crystal & space group & case & experiment & method & calculated E_g [eV] \\
\hline
CaPb2SnTe4 & P4/mmm & on the lattice of SrPb2SnTe4 & - & PBEsol & 0.68 \\
Ti4C2AsP & P-6m2, no. 187 & on the lattice of Ti4C2SbP & - & HSE06 & 0.00 \\
ordered BaS0.5Se0.5 & R-3m, no. 166 & - & - & r2SCAN & 2.43 \\
CdRuNiPb & F-43m, no. 216 & - & - & LAK & 0.00 \\
Pb2Sn2Se2TeS & Cm, no. 8 & - & - & r2SCAN0 & 1.46 \\
BiN2F5 & Immm & on the lattice of SbN2F5 & - & DSH+SOC & 7.96 \\
Mg2LaHgP3 & P63/mmc, no. 194 & - & - & optB86b-vdW & 0.00 \\
stannite Ag2ZnSnS4 & - & - & - & HSE06 & 1.40 \\
CaRu2GeAs & I4mm, no. 107 & +0.5% biaxial strain in the (100) plane & - & optB88-vdW & 0.00 \\
HgZn7S6Te2 & P3m1, no. 156 & +3% biaxial strain in the (0001) plane & - & WC & 0.39 \\
InGaZnO4 & R3m, no. 160 & -2% biaxial strain in the (0001) plane & unstrained InGaZnO4 (phase not stated): band gap 3.4 eV & optPBE-vdW & 1.14 \\
antiperovskite Co3ZnC & - & - & - & HSEsol & 0.00 \\
W2RhCuAl8 & P312, no. 149 & - & - & MS-B86bl & 0.00 \\
Pt3Ge & I4/mcm, no. 140 & - & - & vdW-DF-cx & 0.00 \\
W2Al & I4/mcm, no. 140 & on the lattice of Nb2Al & - & r2SCAN+rVV10 & 0.00 \\
RhPt3 & Pmmm, no. 47 & - & - & r2SCAN+rVV10 & 0.00 \\
TeSe3O & P1, no. 1 & -2% biaxial strain in the (010) plane & - & r2SCAN+D3(BJ)-ATM & 1.42 \\
SrPdAgGe2 & F222, no. 22 & - & - & PBEsol+DMFT & 0.00 \\
CaZrHf2O7 & C2 & -1% biaxial strain in the (001) plane & - & PBEsol & 4.59 \\
Rb2ZnBr4 & I4/mmm, no. 139 & - & - & N12-SX & 3.50 \\
CuPtAl2 & Pmmm, no. 47 & - & - & HSE06 & 0.00 \\
TaGa2Al3 & P-4m2, no. 115 & - & - & TM & 0.00 \\
Y2Sc3In2N7 & R3m, no. 160 & -4.5% biaxial strain in the (0001) plane & - & vdW-DF3-opt2 & 0.26 \\
InAl4As4Bi & R3m, no. 160 & - & - & HSE06 & 0.56 \\
HgCu2Bi & Pmmn & - & - & HSE06 & 0.00 \\
CsRb2MgCl5 & Immm & - & - & LDA & 4.50 \\
H2HgF4 & C2/m, no. 12 & at 6 GPa & - & PBE0 & 5.08 \\
Cu3In & I4/mmm, no. 139 & - & - & TM & 0.00 \\
TaRuN2 & P321, no. 150 & - & - & HSEsol+SOC & 0.00 \\
Y2SiAlC & P4/mmm, no. 123 & on the lattice of Y2GaAlC & - & HSE06 & 0.00 \\
Bi4Se3 & R-3m, no. 166 & on the lattice of Sb4Se3 & - & HSE06+D3(BJ) & 0.00 \\
CuC2NH2Br & P-1, no. 2 & - & - & r2SCAN+D3(BJ) & 1.04 \\